Calculated properties

Compound  System  Method  Remark  Energy of the transition state less that on the clean surface, both relative to the gas [eV]
the reaction HCOOH* → HCO* + OH* on Ru(10-15) precovered with 1.2 dmbd per nm²  1.69 nm² cell, dmbd: 2,3-dimethylbutadiene  rev-vdW-DF2  this method missed its lab check on clean surfaces' barriers; the clean surface's cell may differ in width  -0.04